Simulation summary

r²SCAN run on Ti3N4 (space group R-3m) finished: formation energy per atom = -1.49 eV atom⁻¹
AM05 run on Rb2YScSe4 (space group P2/m) finished: harmonic average of the effective mass of holes over crystal directions = 0.401 m_e
r²SCAN run on Ti3In (space group Pm-3m) (remark: doubtful) finished: mean carrier speed at the Fermi energy = 2.045 10⁵ m/s
HSE06 run on Pb7SnTe8 (space group P4/mmm) finished: calculated Eg = 0.79 eV
PET-OMat-S (machine-learned potential) run on Ir2PdGa3 (space group P4/mmm) finished: elastic tensor component C44 = 53.49 GPa, Poisson's ratio (Hill) = 0.362, longitudinal sound velocity vl (polycrystalline) = 4.323 km s⁻¹, shear sound speed (polycrystalline) = 2.009 km s⁻¹, Debye temperature from elastic constants = 275.6 K
HISS run on Nb2CrMn (space group Fm-3m) (remark: without LO-TO splitting) finished: highest Γ-point phonon frequency = 293 cm⁻¹
r²SCAN run on Y4SnN2S (space group P-6m2) finished: volume per atom = 19.4 Å³/atom
r²SCAN run on Rb2AuI (space group R3m) (remark: doubtful) finished: harmonic average of the effective mass of holes over crystal directions = 4.275 m_e
WC run on AgSn2 (space group R-3m) (remark: doubtful) finished: mean carrier speed at the Fermi energy = 10.02 10⁵ m/s
r²SCAN run on PbP2O6 (space group C2/m) (remark: without LO-TO splitting) finished: highest Γ-point phonon frequency = 1259 cm⁻¹
revTPSS run on wurtzite AlN (space group P63mc), under biaxial strain of -2.25% in the (11-20) plane finished: total energy per atom referenced to zero strain = 13.05 meV per atom, avg. in-plane stress (+ = tension) = -8.675 GPa
MACE-MPA-0 (machine-learned potential) run on Ag5Pt (space group Pmmm) finished: lowest zone-center optical phonon frequency (negative if imaginary) = 43.13 cm⁻¹
HSE06+D3(BJ) run on Ga4TeS3H4 (space group P1) finished: harmonic average of the effective mass of holes over crystal directions = 0.317 m_e, isotropic shear modulus μ (Hill approximation) = 12.86 GPa, Young's modulus (Voigt–Reuss–Hill average) = 31.22 GPa, highest Γ-point phonon frequency of the simulation cell = 4291 cm⁻¹, Poisson's ratio (Hill) = 0.214
r²SCAN run on Nb2GaP (space group R-3m), in the unit cell of Zr2GaP finished: resistivity–mean free path product in the basal plane = 11.86 10⁻¹⁶ Ω m², ρ × λ parallel to the c axis = 12.08 10⁻¹⁶ Ω m²
r²SCAN run on Hf2TaZr3N6 (space group R32) finished: density = 10.66 g/cm³, average distance from each atom to its closest neighbor = 2.244 Å, lattice constant a = 5.429 Å, lattice parameter c = 16.39 Å, mean distance between the zirconium site and the 6 closest atoms = 2.287 Å
rVV10 run on ordered AgBr0.5I0.5 (space group P42cm) finished: calculated Eg = 1.61 eV